| crystal | symmetry | method | remark | N(E) within ~0.2 eV of E_F [states/eV per atom] |
|---|---|---|---|---|
| Pt5Ag | P4/mmm | LDA (VWN) | doubtful | 1.459 |